* PtPdNi3 (C2/m), neutral nickel vacancy (next to 7 Ni, 2 Pd and 3 Pt), 30-atom supercell: DFT-PBEsol near-Fermi-level density of states (DOS, window half-width ≈ 0.4 eV) 1.512 states/eV per atom, spin polarisation in the vicinity of the Fermi level -50.93 %, net magnetic moment of the simulation cell (spin only) 15.88 Bohr magnetons, maximum local spin moment 0.811 Bohr magnetons